[r²SCAN+rVV10] LaMg₂Sb₂ in P3̄m1: modulus of rigidity (G) = 28.3 GPa, modulus of elasticity in tension = 72.4 GPa, Poisson's ratio = 0.28, crystal density = 4.98 g/cm³, hydrostatic bulk modulus = 54.5 GPa, universal anisotropy factor AU = 0.61
[DFT-r2SCAN] NpPu₂N₃ in Immm: shortest Np–N bond length = 2.43 Å, shortest Pu–N bond length = 2.48 Å
[r²SCAN+rVV10] ordered CsBr₀.₈Cl₀.₂ in Immm: conduction-band effective mass = 0.39 m_e
[DFT-r2SCAN] NaPH in P1: enthalpy of formation = -0.31 eV atom⁻¹
[r²SCAN+rVV10] La₄SbTe₂S in P2/m: enthalpy of formation = -1.91 eV atom⁻¹
[r²SCAN+rVV10] La₄IrPtSe₂ in P2/m: calculated electronic band gap Eg with SOC included = 0.00 eV
[DFT-r2SCAN] K2C5O9N8 in P-1: E_hull = 773 meV per atom, cohesion energy = 4.56 eV atom⁻¹, crystal density = 2.13 g/cm³
[DFT-r2SCAN] Mg₃Ir₂Cu in Cmmm: electronic DOS at the Fermi energy = 0.22 per eV per atom
[DFT-r2SCAN] ordered Sr₀.₅Ca₀.₅Pt₅ in Pmmm: real part ε1 of the complex permittivity for 633 nm light = -9.7, optical dielectric constant (imaginary part, 633 nm) = 21
[DFT-r2SCAN] CaPd2Ag4 in I4/mmm: reflectivity for light of wavelength 450 nm = 48 %, reflectivity for light of wavelength 550 nm = 56 %, reflectivity for light of wavelength 633 nm = 63 %, reflectivity for light of wavelength 650 nm = 64 %
[r²SCAN+U] Cs₂Mn(SeO₄)₂·6H₂O Tutton's salt: EFG Vzz (Cs) = 3.32 ×10²¹ V/m², asymmetry parameter of the electric field gradient at Cs = 0.46, absolute value of eQV_zz/h at the cesium nucleus = 0.276 MHz, maximum cesium nuclear quadrupole resonance (NQR) frequency = 0.058 MHz, EFG Vzz (Mn) = -2.39 ×10²¹ V/m², asymmetry parameter of the electric field gradient at Mn = 0.54
[DFT-r2SCAN] Sc₃RuAl₃Ge₂ in P6̄2m: optical absorption per unit volume of a small spherical particle in water between 400 and 700 nm = 9.3 μm²/μm³, optical absorption per unit volume of a small spherical particle in water between 700 and 1350 nm = 3.8 μm²/μm³
[DFT-r2SCAN] Sc₄Pt₉Al₂₄ in P1̄: free-carrier plasma frequency = 3.22 eV, root mean square (RMS) electron velocity on the Fermi surface = 5.75 ×10⁵ m/s, interconnect figure of merit ρλ = 29.1 ×10⁻¹⁶ Ω m², ωp,min = 2.11 eV, largest principal value of ωp = 3.71 eV, resistivity × MFP along the best axis = 22.9 ×10⁻¹⁶ Ω m²
[r²SCAN+rVV10] Cs2SeI4 in I4/mmm: effective hole mass parallel to the ab plane = 4.8 m_e
[DFT-r2SCAN] Ba2AuZn2 in C2/m: atomic volume = 30.9 A^3/atom
[r²SCAN+rVV10] C15H10F3NO2 in P21: electron occupation of the 2p subshell per nitrogen atom = 2.8, barycentre of the filled part of the N 2p band referenced to the valence band edge Ev = -5.89 eV, electron occupation of the 2p subshell per fluorine atom = 5.1, barycentre of the filled part of the F 2p band referenced to the valence band edge Ev = -6.10 eV